Calculated properties

crystal; space group; system; functional; remark; result
intermetallic Rh4Pd; Immm; (001)-oriented surface, 20.2 Å film; DFT-PBEsol; -; WF 4.87 eV
intermetallic Ta4FeCo; I422; -; hybrid DFT (HSE06); doubtful: it includes the strain energy of another functional's geometry; formation energy 0.14 eV/atom
Co2Se3; -; (0001) film, about 10 Å thick, with Mn for the outermost Co; DFT (r2SCAN); doubtful: the cells may differ in a second way, such as a distortion that only some of them made, so their differences needn't come from the stated change; DOS near EF (about ±0.2 eV) 0.292 states/eV per atom
iron silicide (Fe5Si); Cmmm; -; DFT (r2SCAN); doubtful: it relaxed to a cell whose proportions differ from the given one's by over 8%; lowest zone-center optical phonon frequency (negative if imaginary) 117.9 cm^-1
barium nickel silicide (BaNi2Si); Pmmn; (100)-oriented surface, 4.0 Å film; DFT (r2SCAN); doubtful; DOS near EF (about ±0.2 eV) 0.444 states/eV per atom
Al6PAsSb4; P1; Pb substitutional on Al (PbAl) (site 6 of 6), 1 in 24; DFT (r2SCAN); doubtful; ΔE_sub 1.65 eV
rubidium magnesium chromium fluoride (RbMgCrF6); P312; (11-20)-oriented surface, 10.5 Å film; DFT (r2SCAN); -; ionization potential 6.66 eV
intermetallic La2Pt3Sn; P6_3/mmc; neutral antisite Pt on the Sn sublattice (PtSn), 36-atom cell; HSE12; -; DOS near EF (about ±0.4 eV) 0.488 states/eV per atom
potassium lanthanum titanium oxide (KLaTi2O6); Imm2; neutral antisite La on the K sublattice (LaK), 40-atom cell; DFT-PBEsol; -; "calculated max. energy gap near EF 2.358 eV; calculated energy of the lowest unoccupied state relative to the highest occupied state 0.000 eV"
HfZrS2Te2; -; neutral Zr vacancy (VZr) in a sheet, 36-atom cell; DFT-PBEsol; doubtful; WF 5.51 eV
zirconium cobalt germanide (ZrCo4Ge6); I-42m; (001)-oriented surface, 12.8 Å film; hybrid DFT (HSE06); doubtful: it includes the strain energy of another functional's geometry; γ_surf 1.42 J/m^2
intermetallic Au4In5Sn3; I-42m; Hg substitutional on In (HgIn) (site 3 of 3), 10% Hg; hybrid DFT (HSE06); -; DOS near EF (about ±0.4 eV) 0.287 states/eV per atom
CaSb2F12; C2; sheet, 2 layers; r2SCAN+D3(BJ); -; conduction band minimum below the vacuum level 5.39 eV
In2Al2PAs3; Amm2; neutral As vacancy (VAs) (site 1 of 2), 32-atom cell, from the pure elements; MACE-MPA-0 (machine-learned potential); -; defect formation energy 2.42 eV
indium gallium sulfide (In5GaS8); I-4; neutral In self-interstitial (In(i)), 28-atom cell, from the pure elements; hybrid DFT (HSE06); doubtful: it includes the strain energy of another functional's geometry; defect formation energy 1.67 eV
intermetallic Fe5Ni7; C2/m; -; EAM (force field); -; atomic volume 11.2 Å³ per atom
Bi4S5Se; C2/m; -; DFT (LDA); -; calculated Eg 0.53 eV
intermetallic TiIrZn2; P2_1/m; (010)-oriented surface, 8.5 Å film; DFT-PBEsol; -; γ_surf 1.82 J/m^2
indium aluminum antimonide (In3AlSb4); R3m; -; DD-r2SCANH; -; "calculated max. energy gap near EF 0.706 eV; calculated energy of the lowest unoccupied state relative to the highest occupied state 0.706 eV"
gold gallium telluride (AuGaTe2); Ibam; sheet, 1 layer; PET-OMAD-S+D3(BJ) (machine-learned potential); -; formation energy 0.17 eV/atom
intermetallic TaCoCuAl; F-43m; (110)-oriented surface, 8.4 Å film; HISS+SOC; -; WF 4.69 eV
indium aluminum antimonide (InAlSb2); R3m; Cd substitutional on Al (CdAl), 1 in 7; PET-MAD-S 1.6 (machine-learned potential); -; ΔE_sub 0.32 eV
V2Se; P4/nmm; I substituting for Se, 1 in 8; TM; doubtful: it includes the strain energy of another functional's geometry; ΔE_sub 1.52 eV
WMoO4; P-6m2; neutral O vacancy (next to 3 Mo), under +2% of biaxial strain in the (0001) plane, 24-atom cell, from the pure elements; DFT (LDA); doubtful: it includes the strain energy of another functional's geometry; defect formation energy 4.99 eV
GaAlGe; F-43m; (110) surface, 6.6 Å film; mBEEF; doubtful: it includes the strain energy of another functional's geometry; γ_surf 0.71 J/m^2
intermetallic Ru4RhAl5; P4/mmm; (101)-oriented surface, 8.7 Å film; hybrid DFT (HSE06); -; calculated Eg 0.00 eV
4H-SiC; -; Ag substitutional on Si (AgSi) (site 1 of 2), 6.25% Ag; PBEsol+D3(BJ); doubtful; net μ_spin per cell 1.002 μB
cobalt silicide (Co5Si); P4/mmm; (101)-oriented surface, 9.9 Å film; rVV10; doubtful: it includes the strain energy of another functional's geometry; γ_surf 2.36 J/m^2
Hf3RhCo2Al3; -; (10-10) film, about 12 Å thick (on the ordered crystal's own axes), with Ti for the outermost Hf; HISS; -; DOS near EF (about ±0.2 eV) 0.394 states/eV per atom
MAX-phase V2GaC; -; Cu substitutional on Ga (Cu(Ga)), 1 in 8; r2SCAN+rVV10; -; DOS near EF (about ±0.4 eV) 0.559 states/eV per atom
KClF2; R-3m; (11-20)-oriented surface, 6.5 Å film; hybrid DFT (HSE06); -; calculated Eg 5.18 eV
Mg3SnSTe3; Cm; -; OFR2; -; "strong-absorption edge at α = 10 × 10⁴ cm⁻¹ 1.666 eV; optical reflectance for 589 nm light 38.33 %; RI at 589 nm 3.744; k (589 nm) 1.333; RI at 193 nm 1.518; k (193 nm) 2.390"